First-principles data

Formula & Symmetry & Case & Method & Remark & Density of states N(E) averaged over approximately E$_F$ ± 0.2 eV [states/eV per atom] \\
\hline
CuIn & P6/mmm & (10$\bar{1}$0) facet, thickness t = 10.7 Å & WC & doubtful & 0.424 \\